Task: estimate the RPA@r2SCAN result for Mo4CuGeC2 (space group P-6m2).
Answer: enthalpy of formation 0.03 eV atom⁻¹

Q: What does LDA give for ZrCrSb (space group Pnma) (remark: doubtful: it includes the strain energy of another functional's geometry)?
A: The enthalpy of formation is -0.20 eV atom⁻¹.